crystal, space group, theory, result, measured
vacancy-ordered double perovskite Rb2WCl6, -, PBEsol, formation energy -1.39 eV per atom, "formation enthalpy = -1429 kJ/mol (single crystal, 298 K)"
LaSc2BiO6, Pmm2, PBEsol, lattice constant a 3.800 Å; lattice constant b 7.747 Å; lattice constant c 4.980 Å; density 6.046 g/cm³; mean distance to the nearest neighbour 2.070 Å; mean distance from Sc to its 5 nearest neighbours 2.036 Å, -